A surface W atom (bonded to 10 W, and to 2 C and Ru of the adsorbate; level with the adsorbate-free surface's top heavy atom; one of 2 alike) beside intact adsorbed (benzene)(1,3-cyclohexadiene)ruthenium on clean W(110) (coverage 0.88 per nm²) was studied in RPBE ΔSCF on r²SCAN+rVV10 geometries (remark: its lab check passed, but had no case like this; partly dissociated, with a bond stretched by over 18%), where its W 4f7/2 binding energy (referenced to the Fermi level, calibrated to one measured line) equals 31.19 eV and its W 4f7/2 core-level shift with respect to the substrate line equals -0.20 eV.